According to r2SCAN, a Ge vacancy near the interface of Al2O3 on Ge(001) (0.6 Å into the Ge from interface 1, the upper (001) face of Ge against Al2O3, at a site bonded to 2 Ge + 2 O) (remark: one site in one model; one charge is only metastable; includes a wider rearrangement of the stack; the carrier is trapped on other atoms nearby; its rebonding leaves an atom further out short of a bond; not converged with the cell's size; the same calculation in HSE06 missed its lab check) has a Fermi energy relative to the Ge VBM at which charge states 0 and -1 are equally stable of -0.24 eV.

According to TASK, interstitial O near the interface of HfO2 on Ge(001) (1.1 Å into the Ge from interface 1, the upper (001) face of Ge against HfO2, bonded to 2 Ge at charge +2, bonded to 1 Ge + 1 Hf at charge -2) (remark: one site in one model; includes a wider rearrangement of the stack; not converged with the cell's size; the same calculation in HSE06 missed its lab check) has a Fermi energy relative to the Ge VBM at which charge states +2 and 0 are equally stable of 0.20 eV.

At the TASK level, a Ge vacancy near the interface of pseudomorphic Ge on Si(001) (0.7 Å into the Ge from interface 1, at a site bonded to 2 Ge + 2 Si) (remark: one site in one model; the same calculation in HSE06 missed its lab check) shows a Fermi energy relative to the Ge VBM at which charge states -1 and -2 are equally stable of 0.14 eV.

According to TASK, V_Ge near the GeO2/Ge(001) interface (depth 7.9 Å in Ge (interface 1), site coordinated by 4 Ge) (remark: one site in one model; one charge is only metastable; not converged with the cell's size; the same calculation in HSE06 missed its lab check) has a Fermi energy relative to the Ge VBM at which charge states +1 and 0 are equally stable of -0.43 eV and a Fermi energy relative to the Ge VBM at which charge states 0 and -1 are equally stable of -0.02 eV.